Be4HgSSe4 [R3m] was studied in PET-OMAD-S (machine-learned potential), where its elastic constant C44 equals 32.93 GPa, its Poisson's ratio (Hill average) equals 0.275, its longitudinal speed of sound in a polycrystal equals 4.691 km/s, its transverse speed of sound in a polycrystal equals 2.613 km/s and its elastic Debye temperature equals 329.1 K.

Zn4MgS3Te2 [R3m] was studied in MACE-MPA-0 (machine-learned potential), where its elastic constant C44 equals 11.20 GPa, its Poisson's ratio (Hill average) equals 0.339, its longitudinal speed of sound in a polycrystal equals 3.930 km/s, its transverse speed of sound in a polycrystal equals 1.940 km/s and its elastic Debye temperature equals 222.9 K.

CaCs2S2O8 [R-3m] was studied in MACE-MPA-0 (machine-learned potential), where its elastic constant C44 equals 13.85 GPa, its Poisson's ratio (Hill average) equals 0.384, its longitudinal speed of sound in a polycrystal equals 3.404 km/s, its transverse speed of sound in a polycrystal equals 1.477 km/s and its elastic Debye temperature equals 194.8 K.

CoRh5 [P4/mmm] was studied in PET-OMat-S (machine-learned potential), where its elastic constant C44 equals 168.3 GPa, its Poisson's ratio (Hill average) equals 0.221, its longitudinal speed of sound in a polycrystal equals 5.662 km/s, its transverse speed of sound in a polycrystal equals 3.387 km/s and its elastic Debye temperature equals 468.0 K.

AlGaPN [P3m1] was studied in GGA-PBEsol, where its elastic constant C44 equals 48.53 GPa, its Poisson's ratio (Hill average) equals 0.299, its Vickers hardness (empirical estimate) equals 7.729 GPa, its longitudinal speed of sound in a polycrystal equals 6.837 km/s, its transverse speed of sound in a polycrystal equals 3.664 km/s and its elastic Debye temperature equals 489.4 K.

Mn2MoSi [Fm-3m] was studied in r²SCAN, where its elastic constant C44 equals 141.8 GPa, its Poisson's ratio (Hill average) equals 0.287, its longitudinal speed of sound in a polycrystal equals 7.601 km/s, its transverse speed of sound in a polycrystal equals 4.154 km/s and its elastic Debye temperature equals 604.9 K.

In2Ag2MgSr [P-3m1] was studied in PET-MAD-S 1.6 (machine-learned potential), where its elastic constant C44 equals 12.18 GPa, its Poisson's ratio (Hill average) equals 0.325, its longitudinal speed of sound in a polycrystal equals 3.380 km/s, its transverse speed of sound in a polycrystal equals 1.720 km/s and its elastic Debye temperature equals 197.3 K.

Within PET-OMAD-S (machine-learned potential), Zn2AuBa [R3m] is found to have an elastic constant C44 of 9.41 GPa, a Poisson's ratio (Hill average) of 0.347, a longitudinal speed of sound in a polycrystal of 2.968 km/s, a transverse speed of sound in a polycrystal of 1.436 km/s and an elastic Debye temperature of 166.1 K.

MoSi5Sn6 [P3m1] was studied in MACE-MPA-0 (machine-learned potential), where its elastic constant C44 equals 14.20 GPa, its Poisson's ratio (Hill average) equals 0.367, its longitudinal speed of sound in a polycrystal equals 4.392 km/s, its transverse speed of sound in a polycrystal equals 2.013 km/s and its elastic Debye temperature equals 223.3 K.

Within PET-OMAD-S (machine-learned potential), CaAl2Se4 [I422] is found to have an elastic constant C44 of 23.80 GPa, a Poisson's ratio (Hill average) of 0.254, a longitudinal speed of sound in a polycrystal of 4.029 km/s, a transverse speed of sound in a polycrystal of 2.313 km/s and an elastic Debye temperature of 264.2 K.

ordered Fe3Sn0.5Ge0.5 [P4/mmm] was studied in MACE-MPA-0 (machine-learned potential), where its elastic constant C44 equals 104.3 GPa, its Poisson's ratio (Hill average) equals 0.333, its longitudinal speed of sound in a polycrystal equals 5.218 km/s, its transverse speed of sound in a polycrystal equals 2.613 km/s and its elastic Debye temperature equals 371.0 K.

Within GGA-PBEsol, AuSrBaAs [F-43m] is found to have an elastic constant C44 of 20.67 GPa, a Poisson's ratio (Hill average) of 0.264, a longitudinal speed of sound in a polycrystal of 3.275 km/s, a transverse speed of sound in a polycrystal of 1.855 km/s and an elastic Debye temperature of 201.3 K.

Within PET-OMat-S (machine-learned potential), GaAu2CdBa [I-4m2] is found to have an elastic constant C44 of 15.30 GPa, a Poisson's ratio (Hill average) of 0.394, a longitudinal speed of sound in a polycrystal of 2.691 km/s, a transverse speed of sound in a polycrystal of 1.125 km/s and an elastic Debye temperature of 128.7 K.

Within PET-OMat-S (machine-learned potential), Al3PAs2 [I-4m2] is found to have an elastic constant C44 of 53.36 GPa, a Poisson's ratio (Hill average) of 0.258, a Vickers hardness (empirical estimate) of 6.283 GPa, a longitudinal speed of sound in a polycrystal of 6.307 km/s, a transverse speed of sound in a polycrystal of 3.604 km/s and an elastic Debye temperature of 421.6 K.

KNaSe [P4/nmm] was studied in vdW-DF-cx, where its elastic constant C44 equals 0.10 GPa.

NbNiSi [I4/mmm] was studied in MACE-MPA-0 (machine-learned potential), where its elastic constant C44 equals 88.64 GPa, its Poisson's ratio (Hill average) equals 0.309, its longitudinal speed of sound in a polycrystal equals 6.717 km/s, its transverse speed of sound in a polycrystal equals 3.529 km/s and its elastic Debye temperature equals 492.1 K.

Mg2CoZn3 [R-3m] was studied in PET-OMat-S (machine-learned potential), where its elastic constant C44 equals 47.83 GPa, its Poisson's ratio (Hill average) equals 0.261, its longitudinal speed of sound in a polycrystal equals 5.043 km/s, its transverse speed of sound in a polycrystal equals 2.868 km/s and its elastic Debye temperature equals 381.6 K.

Within GGA-PBEsol, AlIrHfMg [F-43m] is found to have an elastic constant C44 of 113.0 GPa, a median energy of the optical transitions of 3.313 eV, a Poisson's ratio (Hill average) of 0.310, a longitudinal speed of sound in a polycrystal of 4.779 km/s, a transverse speed of sound in a polycrystal of 2.510 km/s and an elastic Debye temperature of 331.0 K.

Within LDA, AlGa4TlSb6 [P3m1] is found to have an elastic constant C44 of 25.45 GPa, a Poisson's ratio (Hill average) of 0.274, a longitudinal speed of sound in a polycrystal of 3.896 km/s, a transverse speed of sound in a polycrystal of 2.175 km/s and an elastic Debye temperature of 234.2 K.

Within GGA-PBEsol, BiTlAg2Cl6 [R3] is found to have an elastic constant C44 of 4.53 GPa, a Poisson's ratio (Hill average) of 0.431, a longitudinal speed of sound in a polycrystal of 2.615 km/s, a transverse speed of sound in a polycrystal of 0.912 km/s and an elastic Debye temperature of 102.7 K.

IrCo3GeSi3 [R3] was studied in GGA-PBEsol, where its elastic constant C44 equals 98.22 GPa, its Poisson's ratio (Hill average) equals 0.315, its longitudinal speed of sound in a polycrystal equals 6.226 km/s, its transverse speed of sound in a polycrystal equals 3.234 km/s and its elastic Debye temperature equals 476.0 K.

Cd2SnSe4 [I-42m] was studied in PET-OMat-S (machine-learned potential), where its elastic constant C44 equals 18.56 GPa, its Poisson's ratio (Hill average) equals 0.277, its longitudinal speed of sound in a polycrystal equals 2.788 km/s, its transverse speed of sound in a polycrystal equals 1.547 km/s and its elastic Debye temperature equals 163.0 K.

La2YSn [P4/mmm] was studied in PET-OMAD-S (machine-learned potential), where its elastic constant C44 equals 32.84 GPa, its Poisson's ratio (Hill average) equals 0.263, its longitudinal speed of sound in a polycrystal equals 3.499 km/s, its transverse speed of sound in a polycrystal equals 1.983 km/s and its elastic Debye temperature equals 214.6 K.

Within PET-OMat-S (machine-learned potential), HfCdN2 [I4_1/amd] is found to have an elastic constant C44 of 92.54 GPa, a Poisson's ratio (Hill average) of 0.291, a longitudinal speed of sound in a polycrystal of 5.238 km/s, a transverse speed of sound in a polycrystal of 2.845 km/s and an elastic Debye temperature of 402.7 K.